{"compound": "monoclinic Cs2ThPbS4", "space_group": "P2/m, no. 10", "method": "GGA-PBEsol", "remark": "doubtful", "directionally averaged hole effective mass (harmonic mean) [mₑ]": 0.532}
{"compound": "orthorhombic LiTiNO", "space_group": "Pmmn, no. 59", "method": "SCAN+rVV10", "remark": "doubtful: the cell isn't fully relaxed", "directionally averaged hole effective mass (harmonic mean) [mₑ]": 0.372}
{"compound": "BeZn4S4Se", "space_group": "R3m", "method": "r²SCAN", "directionally averaged hole effective mass (harmonic mean) [mₑ]": 0.451}
{"compound": "orthorhombic Cd6S5Se", "space_group": "C222, no. 21", "method": "LMBJ", "directionally averaged hole effective mass (harmonic mean) [mₑ]": 0.524}
{"compound": "trigonal Pb2SrS3", "space_group": "P-3m1, no. 164", "method": "LDA", "directionally averaged hole effective mass (harmonic mean) [mₑ]": 0.245, "Hill shear modulus [GPa]": 34.21, "VRH-averaged elastic modulus E [GPa]": 87.18, "C11 [GPa]": 106.5, "C12 [GPa]": 34.12}
{"compound": "orthorhombic ordered HfSn0.5Ge0.5O4", "space_group": "C222, no. 21", "method": "vdW-DF", "remark": "doubtful", "directionally averaged hole effective mass (harmonic mean) [mₑ]": 3.028}
{"compound": "monoclinic AlSn3C3N", "space_group": "Pm, no. 6", "method": "GGA-PBEsol", "directionally averaged hole effective mass (harmonic mean) [mₑ]": 0.319, "Hill shear modulus [GPa]": 89.41, "VRH-averaged elastic modulus E [GPa]": 222.5, "ν_VRH": 0.244, "hardness (Vickers, empirical estimate) [GPa]": 13.50}
{"compound": "rhombohedral Ca2BN2H", "space_group": "R-3m, no. 166", "method": "HLE17", "remark": "doubtful", "directionally averaged hole effective mass (harmonic mean) [mₑ]": 7.680}